When an oxygen atom occupying an antimony lattice site in indium(III) antimonide-I is calculated with DD-RSH-CAM (remark: a further charge may be stable; this method missed its lab check), the most positive stable charge state is 1 e and the lowest stable charge state is 0.00 e.
We ran DD-RSH-CAM on a hafnium atom occupying a calcium lattice site in calcium fluoride [#225] (remark: a further charge may be stable) and found that its most positive stable charge state is 2 e and its lowest stable charge state is -3 e.